clean W(110) surface, reaction HfCl4 → HfCl3* + Cl* at a full inhibitor layer of methanethiol (bound by MeSH → CH3S* + ½ H2; 8.1 per nm²), at a gas pressure of 10 Pa, in a 1.48 nm² simulation cell
functional: transition-state theory on r2SCAN+rVV10
remark: not checked against measurements; a product has no bond to the surface, and might desorb; other bonds change too; the inhibitors move aside, over an unknown barrier; with estimated vibrations
log k$_b$ (base 10, backward reaction, s⁻¹) at 250 °C: 11.5

splitting of CHCHCHCHCCHC* into co-products CHCHCCHC* and C$_2$H$_2$* on the (111) face of rhodium
functional: r2SCAN+rVV10//rev-vdW-DF2
remark: not checked against measurements; the slab's lower magnetic state isn't used
surface reaction energy ΔE, each adsorbate in its own cell: 0.24 eV

oxygen interstitial in a-In$_2$O$_3$, site that at defect charge 0 hosts a peroxo group, with three O–In bonds of 2.23, 2.31 and 2.49 Å from one O and two of 2.16 and 2.43 Å from the other
functional: HSE06
remark: a learned potential made the glass; not checked against measurements, and a related check on crystals missed; a single hole may be bound too weakly; one site in one model
acceptor level (0/-) below E$_c$: 0.10 eV
double acceptor level (-/2-) below E$_c$: 0.76 eV
acceptor level (0/-) above E$_v$: 1.82 eV
double acceptor level (-/2-) above E$_v$: 1.17 eV

Al in place of one Ru atom 0.8 Å below the stepped Ru(10-15) surface
functional: RPBE on rescaled rev-vdW-DF2 geometries
remark: the same calculation in rev-vdW-DF2 missed its lab check on pure metals
reaction energy ΔE for host + Al(s) → Al-substituted host + Ru(s): -1.52 eV
energy change on moving the impurity to this site from an equivalent site 3.9 Å below the surface: -0.74 eV

α-cristobalite SiO2(101) with 4.9 single silanols per nm², band of the Si-O stretch of OH bonded to Si (mixed with the motion of the slab's own bonds; bend of OH bonded to Si; the higher in wavenumber of 2 such; one mode per cell) at the reacting site after the step O-H* + SiPh(OMe)3 → O-SiPh(OMe)2* + MeOH, 1.6 nm² cell
functional: PBEsol
remark: not checked against measurements; the product may have lower forms
IR intensity per cell with the field normal to the surface: 12 km/mol

MoOCl$_4$ adsorbed on tetragonal MoSi$_2$(110) with mixed Mo/Si termination
functional: rev-vdW-DF2
ΔZPVE on adsorption: 0 eV
adsorbate net charge from Bader charge analysis: -1.46 e
ΔΦ upon adsorption (1 adsorbate per 1.25 nm²): 1.39 eV
highest-frequency harmonic mode of the adsorbate: 640 cm^-1

monoclinic HfO₂ (space group P2₁/c, no. 14), technetium-on-hafnium substitution, net magnetization 0 μB (q = -3), 1 μB (q = -4), metastable geometry for q = -3
functional: DD-r2SCAN
remark: one charge is never the lowest (negative U); a lower electronic state was found; such barriers missed their lab check, and real ones can be far lower
classical barrier to electron trapping by the defect in charge state -3, from configuration-coordinate curves: 0.34 eV
Marcus electron-capture barrier, q = -3: 0.33 eV

thermal ALD of CoSi on Co/Si-terminated CoSi(100) from Co(acac)3, then SiCl4, then H2, doses: 10 Pa for 2 s then 100 Pa for 10 s then 100 Pa for 10 s, with 5 s purges, acac: acetylacetonate
functional: a mean-field microkinetic model on rev-vdW-DF2 (worse than guessing on published processes)
remark: this model missed its lab check; the model has no sink for the precursor's carbon, so any that stays limits growth; some by-products' volatility is assumed; self-limited growth
net Co deposition per ALD cycle at 400 °C: 0.78 atoms/nm²
net Si deposition per ALD cycle at 400 °C: 0.76 atoms/nm²

the product complex of the gas-phase ligand exchange SiH2I2 + AlH3 → SiH3I + AlH2I, singlet
functional: r2SCAN-D4//ωB97X-D3(BJ)
remark: not checked against measurements
298 K enthalpy referenced to the isolated reactants: -111.9 kJ/mol

gas-phase reaction SiH$_2$I$_2$ + N$_2$H$_4$ → SiH$_2$INHNH$_2$ + HI
functional: transition-state theory with Eckart tunneling on r2SCAN-D4//ωB97X-D3(BJ)
remark: the same calculation in ωB97M-V missed its lab check on rates
log₁₀[k$_∞$(100 °C)/(cm³ molec⁻¹ s⁻¹)]: -14.3
log₁₀[k$_∞$(200 °C)/(cm³ molec⁻¹ s⁻¹)]: -14.3
log₁₀[k$_∞$(300 °C)/(cm³ molec⁻¹ s⁻¹)]: -14.3
log₁₀[k$_∞$(400 °C)/(cm³ molec⁻¹ s⁻¹)]: -14.3

HZO (space group Pc), Ge substituting for Hf (GeHf), polar orthorhombic phase, Hf and Zr in alternate (001) planes, charge -2, atom: O with 2 Zr at 2.06 to 2.18 Å, 1 Hf at 2.07 Å and 1 Ge at 2.66 Å, 2.7 Å from the defect
functional: r2SCAN ΔSCF
remark: such values missed their lab check
ΔE$_B$(O 1s) relative to the same site in the perfect lattice: -1.00 eV
ΔE$_B$(O 1s) relative to the perfect-crystal O site average: -0.78 eV
O 1s initial-state CLS vs. the equivalent site in defect-free bulk: -0.85 eV
final-state relaxation contribution to the O 1s BE shift from the perfect-lattice value at the same site: -0.15 eV

AlH(Me-amd) adsorbed on Al-terminated θ-CuAl2(001), Me-amd: N,N'-dimethylacetamidinate
functional: rev-vdW-DF2
ΔΦ upon adsorption (1 adsorbate per 1.46 nm²): -0.21 eV
highest-frequency harmonic mode of the adsorbate: 3013 cm^-1

gas-phase dissociative ionization e⁻ + TaCl3(OtBu) → TaCl2(OtBu)⁺ + Cl + 2 e⁻
functional: ωB97M-V//ωB97X-D3(BJ)
remark: not checked against measurements
thermochemical threshold at 0 K: 10.98 eV

gaseous SiFBr2, name: dibromofluorosilyl radical
functional: ωB97M-V without VV10//ωB97X-D3(BJ)
remark: not checked against measurements
average static electronic dipole polarizability: 10.6 Å3

gas-phase dissociative electron attachment e⁻ + AsH2(OiPr) → AsH(OiPr)⁻ + H
functional: r2SCAN-D4//ωB97X-D3(BJ)
remark: not checked against measurements
thermochemical threshold at 0 K: 1.87 eV

clean Cu(111) surface, surface Cu atom (bonded to 9 Cu, and to C of the adsorbate; 0.1 Å above the adsorbate-free surface's top heavy atom; one of 2 alike) beside reacted MgCp2 (split into C5H5Mg (on Cu) and C5H5 (on Cu)), θ = 1.14 nm⁻²
functional: r2SCAN ΔSCF on r2SCAN+rVV10 geometries
remark: its lab check passed, but had no case like this; other products may be lower
BE(Cu 2p3/2) relative to the Fermi edge with single-line experimental calibration: 932.75 eV
E$_B$(Cu 2p3/2) − E$_B$(substrate Cu 2p3/2): -0.05 eV
initial-state contribution to the substrate-referenced copper 2p3/2 binding-energy shift: -0.11 eV
final-state component of the Cu 2p3/2 CLS (referenced to the substrate line): 0.06 eV

brookite TiO2 with 2 Ca for Ti and 2 O vacancies in 8 formula units, minimum-energy configuration among those examined, symmetry P21, at zero applied stress
functional: HSE06 on r2SCAN+rVV10 geometries
remark: not checked against measurements; the brookite cell is probably only metastable; the brookite cell is partly reconstructed; the brookite cell's phonons weren't tested
theoretical band-gap energy: 4.47 eV

Heusler Pd2ZrAl (space group Fm-3m), r2SCAN structure
functional: LAK + Boltzmann transport with a constant mean free path
remark: the same calculation in r2SCAN missed its lab check; the lattice has imaginary phonons at 295 K in one or more functionals
weak-field ordinary Hall coefficient at 295 K: 0.050 ×10⁻¹⁰ m³/C

β-gallium oxide, Cr substituting for Ga (CrGa), 4-coordinate Ga site, mean Ga–O bond length 1.84 Å, spin-only moments 0 μB (charge +3) and 1 μB (charge +2)
functional: HISS
remark: such values missed their lab check
vertical luminescence energy for conduction-band electron capture, initial defect charge +3: 3.60 eV

pentatungsten trisilicide (space group I4/mcm), randomly located tungsten vacancy defects (V_W), c = 6.2/100 per lattice site, or 10% relative to W sites only, static ions, directional average
functional: r2SCAN + Kubo-Greenwood on PBEsol geometries
remark: not checked against measurements; spin-orbit coupling, which is left out, would probably raise it
residual (zero-temperature) resistivity: 175 micro-ohm cm
residual resistivity per unit defect concentration: 28 μΩ cm per % of sites

the aqueous equilibrium [Cu(H2O)4]⁺ + C3H5NO2S²⁻ ⇌ [Cu(C3H5NO2S)(H2O)]⁻ + 3 H2O, ligand, in any protonation state: L-cysteinate
functional: ωB97M-V/SMD//B3LYP-D4 with 12 explicit outer waters plus a DLPNO-CCSD(T) correction found without them
remark: the same calculation in ωB97M-V/SMD missed its lab check; the method's mean absolute error on like measurements is 2.3 log units
log K for binding at 25 °C: 15.9

gas-phase reaction Mg(acac)2(NCMe) → Mg(acac)2 + MeCN, NCMe: acetonitrile, acac: acetylacetonato
functional: a collision-limit estimate on ωB97M-V//PBE0-D3(BJ)
remark: not checked against measurements; at the collision or kT/h limit
log₁₀ of the upper-bound high-pressure-limit rate coefficient in s⁻¹ at 200 °C: 13.0

rutile-phase TiO$_2$ doped substitutionally with 1 Al in place of Ti and interstitially with 1 H per 8 formula units, lowest-energy site configuration examined, film of (001) orientation biaxially strained to -2%, P1 space group, axes as in ideal rutile with b ≥ a
functional: LDA
remark: not checked against measurements; undoped rutile TiO2 comes out much too soft; includes local shifts around the defects
site-averaged Ti polar displacement δ$_a$: 0.024 Å
site-averaged Ti polar displacement δ$_b$: 0.013 Å
mean polar displacement Δ_Ti along c: 0.039 Å
ionic polarisation using formal charges: 7.4 μC/cm²

indium antimonide (space group F-43m), Sb-site Te at the (111) ISF, q = +1, with respect to the same defect in the bulk on the polar fault's low-energy side
functional: PBEsol on rescaled r2SCAN geometries (VASP)
remark: not checked against measurements; uncertain by about 0.005 eV from the potential step across the fault
segregation energy E$_{seg}$ (negative if favourable) in locally hexagonal stacking, 0.5 Å from the fault centre on the anion-face side: -0.023 eV
site energy ΔE in a hexagonal (h) stacking environment, 3.3 Å from the centre of the planar defect towards the cation-terminated face: -0.011 eV